Formula & Symmetry & Functional & Result \\
\hline
ordered Ba$_{0.375}$Sr$_{0.125}$Ca$_{0.5}$ & I4/mmm, #139 & DFT (r2SCAN) & Ba 5p orbital occupancy per atom 6.0; occupied Ba 5p band center relative to the Fermi level -14.54 eV \\
intermetallic La$_{3}$Ni$_{2}$Al$_{7}$ & R$\bar{3}$m, #166 & DFT (r2SCAN) & L* 82; a* -2; b* value 1; CIE 1976 a,b chroma 2 \\
BaB2S4 & Cccm & DFT (r2SCAN) & average atomic basin volume of barium from Bader analysis 27.4 Å^3; average atomic basin volume of boron from Bader analysis 3.8 Å^3; average atomic basin volume of sulfur from Bader analysis 28.6 Å^3 \\
intermetallic Cr$_{2}$Rh$_{5}$Ir & Amm2, #38 & DFT (r2SCAN) & density of states at the Fermi level 0.97 per eV per atom \\
CoTiTaO$_{6}$ (cobalt titanium tantalum oxide) & P4$_{2}$nm, #102 & r2SCAN+U & formation energy from the elements -2.63 eV per atom \\
Sr$_{10}$Fe$_{10}$O$_{29}$ (strontium iron oxide) & Pmmm, #47 & hybrid DFT (HSE06) & calculated E$_{g}$ 0.00 eV \\
Gd$_{3}$SbO$_{3}$ & C2/m, #12 & DFT (r2SCAN) & effective electron mass at 11° to the c direction 1.4 m0; m$_{e}$* along b 3.9 m0; m$_{e}$* (11° from a*) 4.7 m0 \\
intermetallic Ca$_{2}$Ag$_{4}$Ga$_{5}$ & Immm, #71 & DFT (r2SCAN) & Ag 4d orbital occupancy per atom 9.8; occupied Ag 4d band center relative to the Fermi level -5.45 eV; Ga 4s orbital occupancy per atom 1.3; occupied Ga 4s band center relative to the Fermi level -6.49 eV; Ga 4p orbital occupancy per atom 2.6; occupied Ga 4p band center relative to the Fermi level -2.99 eV \\